Calculated properties

surface decomposition of AlClF2* to AlClF* + F* on the Al termination of NiAl(100) by rev-vdW-DF2 → r(Al···F) of the scissile bond in the transition structure 3.12 Å, imaginary frequency of the transition state (magnitude, rigid slab) 43 cm-1, q_ads(TS), net Bader charge -1.66 e, ZPE correction to the forward barrier -0.02 eV